Simulation summary

## amorphous Al2O3 with 7.2 OH per nm², H2 adsorbed on a full inhibitor layer of methanethiol (bound by MeSH + OH* → CH3S* + H2O; 4.5 per nm²), 1.11 nm² cell
transition-state theory on rev-vdW-DF2//r2SCAN+rVV10 results
remark: r2SCAN+rVV10 missed its lab check on layers' densities and losses; one patch of a glass that a learned potential made; the slab has a lower form
Arrhenius desorption activation energy of the intact molecule at 250 °C: 0.01 eV
lg(k_des/s⁻¹), molecular desorption, T = 150 °C: 12.8
lg(k_des/s⁻¹), molecular desorption, T = 250 °C: 12.8
lg(k_des/s⁻¹), molecular desorption, T = 350 °C: 12.8
lg(k_des/s⁻¹), molecular desorption, T = 450 °C: 12.8

## amorphous Si₃N₄ film surface with NH₂ and NH site densities of 4.3 and 4.3 nm⁻², respectively, RuO4 adsorbed on a full inhibitor layer of hexafluoroacetylacetone (enol) (bound by Hhfac + NH2* → C5HO2F6* + NH3; 1.7 per nm²), 1.16 nm² cell
transition-state theory on optB88-vdW//r2SCAN+rVV10 results
remark: not checked against measurements; one patch of a glass that a learned potential made; the slab has a lower form; with estimated vibrations
Arrhenius desorption activation energy of the intact molecule at 250 °C: 0.45 eV
lg(k_des/s⁻¹), molecular desorption, T = 150 °C: 10.0
lg(k_des/s⁻¹), molecular desorption, T = 250 °C: 11.1
lg(k_des/s⁻¹), molecular desorption, T = 350 °C: 11.7

## methylated amorphous SiO₂ with 2.8 Si-CH₃/nm² and 1.4 OH/nm² (model of SiOCH), dicarbonyl(cyclopentadienyl)(ethyl)ruthenium adsorbed on a full inhibitor layer of (dimethylamino)trimethylsilane (bound by SiMe3(NMe2) + H* → SiC3H9* + C2H7N; 0.7 per nm²), 1.45 nm² cell
transition-state theory on HSE06-D3(BJ)//r2SCAN+rVV10 results
remark: not checked against measurements; one patch of a glass that a learned potential made; the slab may have a lower form; with estimated vibrations
Arrhenius desorption activation energy of the intact molecule at 250 °C: 0.59 eV
lg(k_des/s⁻¹), molecular desorption, T = 150 °C: 10.9
lg(k_des/s⁻¹), molecular desorption, T = 250 °C: 12.3

## clean W(110), bis(diethylamino)silane adsorbed on a full inhibitor layer of aniline (bound by aniline → C6H6N* + ½ H2; 2.0 per nm²), less one molecule per cell,, 1.48 nm² cell
transition-state theory on rev-vdW-DF2//r2SCAN+rVV10 results
remark: not checked against measurements; with estimated vibrations
Arrhenius desorption activation energy of the intact molecule at 250 °C: 3.64 eV
lg(k_des/s⁻¹), molecular desorption, T = 150 °C: -22.9
lg(k_des/s⁻¹), molecular desorption, T = 250 °C: -14.6
lg(k_des/s⁻¹), molecular desorption, T = 350 °C: -9.0

## amorphous TiO₂ with 4.1 OH/nm², HfCl4 adsorbed on a full inhibitor layer of trimethoxy(propyl)silane (bound by Si(nPr)(OMe)3 + H* → SiC5H13O2* + CH4O; 2.0 per nm²), less one molecule per cell,, 1.46 nm² cell
transition-state theory on rev-vdW-DF2//r2SCAN+rVV10 results
remark: not checked against measurements; one patch of a glass that a learned potential made; with estimated vibrations
Arrhenius desorption activation energy of the intact molecule at 250 °C: 1.51 eV
lg(k_des/s⁻¹), molecular desorption, T = 150 °C: -0.2
lg(k_des/s⁻¹), molecular desorption, T = 250 °C: 3.3
lg(k_des/s⁻¹), molecular desorption, T = 350 °C: 5.6

## clean Ru(0001), AlCl3 adsorbed, 1.01 nm² cell
transition-state theory on optB88-vdW//r2SCAN+rVV10 results
remark: not checked against measurements
Arrhenius desorption activation energy of the intact molecule at 250 °C: 2.15 eV
lg(k_des/s⁻¹), molecular desorption, T = 150 °C: -9.2
lg(k_des/s⁻¹), molecular desorption, T = 250 °C: -4.3
lg(k_des/s⁻¹), molecular desorption, T = 350 °C: -0.9
lg(k_des/s⁻¹), molecular desorption, T = 450 °C: 1.4

## m-HfO₂(1̄11) with surface chlorine in both bridging (6.9 nm⁻²) and terminal (2.3 nm⁻²) positions, bis(ethylcyclopentadienyl)ruthenium adsorbed, 1.31 nm² cell
transition-state theory on r2SCAN+rVV10 results
remark: not checked against measurements; includes the strain of a crowded layer
Arrhenius desorption activation energy of the intact molecule at 250 °C: 0.61 eV
log10 of the pre-exponential for desorption of the adsorbed molecule without reaction, in s⁻¹, at 250 °C: 17.4
lg(k_des/s⁻¹), molecular desorption, T = 150 °C: 10.2
lg(k_des/s⁻¹), molecular desorption, T = 250 °C: 11.6
lg(k_des/s⁻¹), molecular desorption, T = 350 °C: 12.5
lg(k_des/s⁻¹), molecular desorption, T = 450 °C: 13.1

## bare Mo(110), MoO2Cl2 adsorbed on a full inhibitor layer of CF3COOH (bound by CF3COOH → C2OF3* + O* + ½ H2; 3.9 per nm²), 1.54 nm² cell
transition-state theory on optB88-vdW//r2SCAN+rVV10 results
remark: not checked against measurements; with estimated vibrations
Arrhenius desorption activation energy of the intact molecule at 400 °C: 1.50 eV
lg(k_des/s⁻¹), molecular desorption, T = 250 °C: 3.7
lg(k_des/s⁻¹), molecular desorption, T = 400 °C: 7.0
lg(k_des/s⁻¹), molecular desorption, T = 550 °C: 9.0

## clean Cu(111), isopropoxodimethylaluminium adsorbed on a full inhibitor layer of acetic acid (bound by AcOH → C2H3O2* + ½ H2; 6.7 per nm²), less one molecule per cell,, 1.48 nm² cell
transition-state theory on r2SCAN+rVV10 results
remark: not checked against measurements; with estimated vibrations
Arrhenius desorption activation energy of the intact molecule at 250 °C: 1.36 eV
log10 of the pre-exponential for desorption of the adsorbed molecule without reaction, in s⁻¹, at 250 °C: 18.8
lg(k_des/s⁻¹), molecular desorption, T = 150 °C: 2.6
lg(k_des/s⁻¹), molecular desorption, T = 250 °C: 5.7
lg(k_des/s⁻¹), molecular desorption, T = 350 °C: 7.8